Formula  Symmetry  System  Theory  Calculated bandgap energy [eV]
ZnCdMnNbO6  P1, No. 1  AFM, alternating (100) planes  HISS  4.21